## orthorhombic Pt<sub>2</sub>Si<sub>3</sub> (space group Pnma, #62)
r²SCAN results
electrons per atom (filled shells, Pt 5d): 8.9
band centre from the Fermi level (filled shells, Pt 5d): -4.62 eV
electrons per atom (filled shells, Si 3p): 2.7
band centre from the Fermi level (filled shells, Si 3p): -4.15 eV